Simulation summary

Compound  Space group  Case  Functional  E_surf [J/m²]
lanthanum copper antimonide (La6Cu5Sb8)  I-4  (101) surface  PBEsol  1.05
lanthanum aluminum oxide (La2Al2O)  Fd-3m  (311) surface  r²SCAN  1.03
lithium tantalum sulfide (LiTa2S6)  P-31m  (2-1-11) surface  r2SCAN+D4  0.23
Li8Ag31AuF40  P1  (1-10) surface  r²SCAN  0.47